Computed values

DFT (r2SCAN) predicts that Ge₂InNi₉ [P4/mmm, no. 123] has a logarithmic volume derivative of the magnetic moment of 1.64 and a bulk modulus of elasticity of 198 GPa.